With PBEsol, we obtain for the band of the bend of SiH bonded to three Si (2 modes per cell) beside the reacting site before the step H2O(g) → OH* + H* (at the two atoms of one dimer (bare Si and bare Ge)) on Si(001)-(2×1) slab with the remaining surface sites passivated by hydrogen (2.4 nm² cell) (remark: not checked against measurements) an IR intensity per cell with the field normal to the surface of 0.1 km/mol.
With HSE06 (partly with r2SCAN force constants) + T-matrix and Boltzmann transport, we obtain for aluminum on the tin site (AlSn) in rutile stannic oxide (neutral, 1 unpaired electron, 1e20 defects/cm³, averaged over directions) (remark: the same calculation in r2SCAN missed its lab check; leaves out scattering by the defect's spin or reorientation) a lattice thermal conductivity κ$_L$ at 300 K for a boundary mean free path of 20 nm of 10.1 W/(m K), a lattice thermal conductivity κ$_L$ at 300 K for a boundary mean free path of 100 nm of 17.2 W/(m K) and a lattice thermal conductivity κ$_L$ at 300 K for a boundary mean free path of 1000 nm of 25.7 W/(m K).